Q: What does PET-OMat-S (machine-learned potential) give for the (11-20) face of rhombohedral Pb2SSe (R-3m) (film thickness 6.5 Å)?
A: The surface energy γ is 0.52 J/m².